Calculated properties

[DFT (r2SCAN)] Ag3PSe4 (Pmn21), Ge substituting for Se (site 1 of 3), 1 in 16: calculated widest DOS gap near the Fermi level EF = 0.627 eV, calculated energy of the lowest unoccupied state relative to the highest occupied state = 0.627 eV
[DFT-PBEsol] tetragonal Co1 P2 U1 (P4/nmm), (100) surface, 5.5 Å thick layer: E_surf = 1.89 J m-2